First-principles data

At the SevenNet-0 (machine-learned potential) level, Mn3Mo in Immm (remark: doubtful: it relaxed to a cell whose proportions differ from the given one's by over 8%) shows a bulk modulus K of 241 GPa.
According to MACE-MPA-0 (machine-learned potential), Cr3Co4Zn in #166 (remark: without LO-TO splitting) has a highest optical phonon frequency at Γ of 230 cm^-1.
According to LDA, ordered Sc0.5Al0.5N in #123 has a calculated band gap Eg of 0.5 eV.
According to MACE-MPA-0 (machine-learned potential), ordered Ga0.8Al0.2Sb in #44 has a Hill shear modulus of 25.53 GPa, an E_VRH of 65.46 GPa, a Poisson's ratio from the Hill-averaged bulk and shear moduli of 0.282, a Vickers hardness (empirical model) of 3.855 GPa, a vL (polycrystal) of 4.063 km/s and a transverse elastic wave velocity in the polycrystal of 2.239 km/s.
At the r2SCAN level, Mg2Cd3S3Te2 in #160 ([11-20] axis strained uniaxially by +0.8%) shows an elastic strain energy of 0.262 meV per atom and a tension-positive uniaxial stress of 0.370 GPa.
At the rev-vdW-DF2 level, Au2CdHfSe2Te2 in #42 shows a calculated direct gap Eg,dir of 0.635 eV.
According to PBEsol, AlInSSe2 in #9 has a conduction-band effective mass of 0.20 mₑ.
According to r2SCAN, Pt2B in #194 (+1.5% (0001) biaxial strain) has a calculated band gap Eg of 0.0 eV.
At the r2SCAN level, TaPt2 in Cmcm (+0.75% uniaxial strain along [100]) (remark: without LO-TO splitting) shows a highest optical phonon frequency at Γ of 178 cm^-1.
According to PET-OMat-S (machine-learned potential), In4GaAl3As8 in #115 has a lowest zone-centre optic mode frequency (negative when imaginary) of 35.51 cm^-1, a lattice thermal conductivity at room temperature, averaged over x, y and z of 15.44 W/m-K, a κL (⊥ c, 300 K) of 17.69 W/m-K, a κph ∥ c at room temperature of 10.94 W/m-K and a mean κ_lat of the monoisotopic crystal at room temperature of 15.47 W/m-K.
At the PBEsol level, CrPt2Pd in #123 shows a volume per atom of 14 Å3/atom.
According to HSE06, BaAlGa2Si in #107 has a density of states N(E) averaged over approximately EF ± 0.4 eV of 0.230 states/eV per atom, a Hill shear modulus of 33.75 GPa, an E_VRH of 84.75 GPa, a single-crystal elastic constant C11 of 80.50 GPa, a single-crystal elastic constant C12 of 55.94 GPa and a single-crystal elastic constant C13 of 33.62 GPa.
According to HSE06+D3(BJ), HfMo3S6Te2 in #156 has a volume per atom of 19 Å3/atom.
At the r2SCAN level, NiRhAl2 in #156 shows an E_f of -0.3 eV per atom.
At the r2SCAN level, Au5SiSb in #123 shows an E_f of 0.1 eV per atom.
According to PBEsol, ordered TaGe0.5Si1.5 in #8 (remark: without LO-TO splitting) has a highest optical phonon frequency at Γ of 337 cm^-1.